Computed values

r2SCAN+rVV10 gives the ligand transfer F* + Si(CH3)3(NMe2) → NMe2* + SiF(CH3)3, which hands NMe2 to a top Si atom (originally bonded to 3 O and 1 F) on α-cristobalite SiO2(101) with 4.9 F per nm² (1.63 nm² cell) a new nitrogen–silicon bond length in the product of 1.68 Å. r2SCAN+rVV10 predicts that the band of the O-C stretch of CH3 bonded to O (mixed with the rock of CH3 bonded to O; the higher in wavenumber of 2 such; one mode per cell) at the reacting site after the step O-H* + Hf(OMe)4 → O-Hf(OMe)3* + MeOH on ($\bar{1}$11) facet of monoclinic HfO$_{2}$ hydroxylated to 2.3 terminal and 2.3 bridging OH sites per nm² (supercell cross-section 1.3 nm²) (remark: the product may have lower forms) has an average interatomic distance in the bonds that stretch of 1.395 Å, a Cartesian harmonic force constant k coupling the two atoms along their bond of 23.5 eV/Å² and a relative contribution of the named vibration to the band of 49 %. DFT (r2SCAN) gives an O atom (bonded to 2 In, 1 Ga and 1 Zn; 2.85 Å from the defect) at an O vacancy (charge 0; the missing O was bonded to 2 In and 2 Zn; nearest metals Zn at 1.5 Å, Zn at 1.9 Å, In at 1.9 Å, In at 2.4 Å and Ga at 3.5 Å) in amorphous InGaZnO$_{4}$ cooled from the melt at 270 K/ps (remark: not checked against measurements; a learned potential made the glass; with the core hole its sign may differ) an O 1s binding energy shift in the initial-state approximation, relative to the O mean in the pristine film of 0.22 eV and a change in the atom's initial-state O 1s binding energy on introducing the defect of 0.15 eV. r2SCAN+rVV10 predicts that the band of the O-H stretch of hydrogen-bonded OH bonded to two Al and Hf (2 modes per cell) at the reacting site after the step O-H* + HfCl4 → O-HfCl3* + HCl on surface-hydroxylated α-Al$_{2}$O$_{3}$(0001) with bridge-bonded OH at an areal density of 15.3 nm⁻² (supercell cross-section 1.4 nm²) (remark: the product may have lower forms) has an average interatomic distance in the bonds that stretch of 0.986 Å, a Cartesian harmonic force constant k coupling the two atoms along their bond of 38.9 eV/Å² and a hydrogen-bonding distance r(H···O) of 2.03 Å. rev-vdW-DF2 predicts that the reaction BO* → B* + O* on Mo(321) (remark: this method missed its lab check) has an E$_{a}$ from the adsorbed reactant of 0.87 eV.